| Formula | Space group | Theory | Volume per atom [Å^3/atom] |
|---|---|---|---|
| GeI3 | No. 148 | r2SCAN+D3(BJ) | 42.8 |